MoNiRuW (Pmm2), titanium on the molybdenum site, 1 out of 8 by r2SCAN+rVV10 → substitution energy -0.82 eV
GePdTi (F-43m), neutral antisite titanium on the germanium sublattice, 24-site supercell, all Δμ = 0 relative to the elemental phases by SCAN+rVV10 (remark: doubtful: it includes the strain energy of another functional's geometry) → defect formation energy 2.89 eV